Computed values

In6P5As (C222), Ge substituting for P (site 1 of 3), 10% Ge by r2SCAN -> calculated widest gap near the Fermi level 0.572 eV, calculated gap between filled and empty levels 0.000 eV
PtK2Cl4 (#123), point defect Sb_Pt, 25% Sb-doped by HSE06@PBE (remark: doubtful) -> calculated widest gap near the Fermi level 1.385 eV, calculated gap between filled and empty levels 1.385 eV, net spin moment of the cell 1 μB, largest spin moment on one atom 0.566 μB
Bi2O2S (#139) by PBEsol -> calculated widest gap near the Fermi level 0.762 eV, calculated gap between filled and empty levels 0.762 eV
Zn2Hg2CdTe5 (#8) by PBE0 -> calculated widest gap near the Fermi level 2.016 eV, calculated gap between filled and empty levels 2.016 eV